Computed values

[r²SCAN on r²SCAN+rVV10 geometries] clean (0001) surface of hexagonal La₂O₃, surface O atom (bonded to 3 La, and to Si of the adsorbate; 0.6 Å above the adsorbate-free surface's top heavy atom) beside intact adsorbed SiMe2(NMe2)2, adsorbed at a surface density of 0.83 × 10¹⁴ per cm²: Bader charge of O (ground state) = -1.53 e
[transition-state theory on r²SCAN+rVV10 with RPBE's prefactor] a single Fe adatom at an A step (with a square microfacet) of Ni(111) (remark: this method missed its lab check on barriers; the prefactor is assumed, and may be tenfold off): rate per path of descending the step by exchange (25 °C) = 150000 s⁻¹, rate per path of descending the step by exchange (100 °C) = 4.3e+06 s⁻¹, rate per path of descending the step by exchange (250 °C) = 1.9e+08 s⁻¹, rate per path of descending the step by exchange (400 °C) = 1.6e+09 s⁻¹
[LAK on r²SCAN geometries] amorphous gallium zinc oxide with an atomic Ga:Zn ratio of 2:1, O atom (neighbours Ga at 1.82 Å (which has 4 O), Ga at 1.88 Å (5 O), Zn at 1.97 Å (5 O); 2.64 Å from the defect) at an O vacancy holding one H (charge -1; as H on metal; the missing O was bonded to 2 Ga and 1 Zn; nearest metals Ga at 1.7 Å, Zn at 2.0 Å, Ga at 2.5 Å, Zn at 3.0 Å and Ga at 3.1 Å) (remark: such values missed their lab check; a learned potential made the glass; metals trap two of the electrons): quadrupole coupling C_Q of ¹⁷O = 5.32 MHz, field-gradient asymmetry η = 0.34
[r²SCAN+rVV10] Fe_5 supported on non-terminated Si(100) with a p(2×2) buckled-dimer structure, most stable cluster geometry obtained, surface reaction not included (remark: this method missed its lab check; an atom lies within the surface; includes the cost of raising sunken adatoms to the surface; the intact adatom is only metastable; rests on an intact structure that is metastable against reacting with the surface; the flat form isn't level): binding energy per atom against isolated adatoms (positive if bound) = 0.38 eV
[r2SCAN meta-GGA] Ti₂N (P4₂/mnm, tetragonal), Br interstitial (Brᵢ), another low-lying site, Br displaces N and occupies its site, adjacent to 6 Ti (host N off the lattice sites), 0.04 Å from the nearest ideal N site: shortest Br-Ti distance = 2.29 Å
[r2SCAN meta-GGA] amorphous In-Ga-Zn-O (In:Ga:Zn = 1:1:4), In atom (bonded to 4 O; 2.75 Å from the defect) at interstitial H (charge +1; as a hydroxyl; nearest metals Zn at 2.4 Å, Ga at 2.4 Å, Zn at 2.6 Å, In at 2.7 Å and Ga at 3.3 Å) (remark: not checked against measurements; a learned potential made the glass; includes a lasting rearrangement of the glass; without the cell's charged background, about 0.2 eV higher per unit of positive charge; with the core hole its sign may differ): initial-state In 1s binding-energy shift (relative to its element's mean in the defect-free film) = -0.26 eV, initial-state In 1s binding-energy shift (relative to the same atom without the defect) = -0.31 eV
[r²SCAN+rVV10] As-for-Ga substitution in a freestanding monolayer of GaS (remark: such values missed their lab check): transition level above valence band (0/-1) = 2.25 eV, transition level below conduction band (0/-1) = 0.55 eV, transition level relative to the vacuum level (0/-1) = -4.24 eV, transition level above valence band (-1/-2) = 2.91 eV, transition level below conduction band (-1/-2) = -0.10 eV, transition level relative to the vacuum level (-1/-2) = -3.59 eV
[LAK on r²SCAN geometries] amorphous indium zinc oxide with an atomic In:Zn ratio of 1:3, Zn atom (bonded to 4 O; 3.17 Å from the defect) at an O vacancy holding one H (charge +1; as H on metal; the missing O was bonded to 1 In and 3 Zn; nearest metals Zn at 1.7 Å, Zn at 2.2 Å, In at 2.2 Å, Zn at 2.5 Å and Zn at 3.2 Å) (remark: such values missed their lab check; a learned potential made the glass): quadrupole coupling C_Q of ⁶⁷Zn = 30.6 MHz